Simulation summary

Pb2MoO5 (space group #107)
functional: DD-r2SCANH
computed direct band gap: 4.311 eV

Ti2RuNiBi2 (space group #122)
functional: HSE06
mean atomic volume: 19 Å³ per atom